Simulation summary

DD-PBE0 on HSE06 geometries predicts that Hf on La's site next to a vacancy of O in hexagonal La2O3 (space group P-3m1) (charge -2, spin 3/2, on the O site with 4 La at a mean 2.39 Å, about C3v symmetry, nucleus: La with 7 O at 2.36 to 2.80 Å, 3.69 Å from the atom with the most spin) (remark: hardly checked against measurements for such a metal; the ground state is unsure; the orbital term is left out, and may be large; the isotropic part lacks core polarization) has an isotropic ¹³⁹La hyperfine coupling a of 57.1 MHz and an axial ¹³⁹La hyperfine coupling b (A∥ = a + 2b) of 6.86 MHz.